LaZrAs in P4/nmm was studied in PET-MAD-S 1.6 (machine-learned potential), where its E<sub>form</sub> equals -1.15 eV/atom. La<sub>3</sub>As<sub>2</sub>S in Immm was studied in GAM, where its E<sub>form</sub> equals -1.34 eV/atom. Within MACE-MPA-0 (machine-learned potential), In<sub>2</sub>Sn<sub>7</sub> in P-31m is found to have an E<sub>form</sub> of 0.03 eV/atom. Y<sub>4</sub>Al<sub>3</sub>Zn<sub>3</sub> in Amm2 was studied in PET-MAD-S 1.6 (machine-learned potential), where its E<sub>form</sub> equals -0.48 eV/atom. Within HSE06, AlP<sub>3</sub> in R-3m (remark: doubtful: it includes the strain energy of another functional's geometry) is found to have an E<sub>form</sub> of -0.25 eV/atom. Ta<sub>2</sub>IrAl<sub>3</sub> in P6<sub>3</sub>/mmc was studied in PBEsol, where its E<sub>form</sub> equals -0.56 eV/atom. Within r²SCAN, FrRbK<sub>2</sub>Br<sub>2</sub>Cl<sub>2</sub> in P2/m is found to have an E<sub>form</sub> of -2.12 eV/atom. MnFe<sub>4</sub>Pt<sub>4</sub>Ni in P4mm was studied in r²SCAN (remark: not the ground state), where its E<sub>form</sub> equals -0.32 eV/atom. Within SevenNet-l3i5 (machine-learned potential), Ni<sub>2</sub>AlSiGe<sub>2</sub> in P1 is found to have an E<sub>form</sub> of -0.35 eV/atom. Within MACE-MPA-0 (machine-learned potential), HfGa<sub>2</sub> in Cmmm is found to have an E<sub>form</sub> of -0.47 eV/atom. Cu<sub>2</sub>Sn<sub>2</sub>As<sub>3</sub>Sb in C2 was studied in r²SCAN, where its E<sub>form</sub> equals -0.02 eV/atom. RbKAg<sub>2</sub>Cl<sub>6</sub> in P-1 was studied in SevenNet-l3i5 (machine-learned potential) (remark: doubtful: it relaxed to a cell whose proportions differ from the given one's by over 8%), where its E<sub>form</sub> equals -1.06 eV/atom. Within SCAN, Cu<sub>4</sub>SnSiSe<sub>2</sub>Te<sub>4</sub> in Cm (remark: doubtful: it includes the strain energy of another functional's geometry) is found to have an E<sub>form</sub> of -0.14 eV/atom. Within r2SCAN+rVV10+SOC, Pb<sub>5</sub>S<sub>4</sub>Te in Immm (remark: doubtful: it includes the strain energy of another functional's geometry) is found to have an E<sub>form</sub> of -0.54 eV/atom. Within MACE-MPA-0 (machine-learned potential), Hf3Zr5O4 in Imm2 is found to have an E<sub>form</sub> of -1.85 eV/atom. Within HSE06, AuGaS<sub>2</sub> in Cc is found to have an E<sub>form</sub> of -0.51 eV/atom.